ceria (CeO$_2$) [Fm-3m], +0.75% biaxial strain in the (001) plane / MS2 / strain energy per atom 1.547 meV/atom / mean biaxial stress (tension positive) 2.987 GPa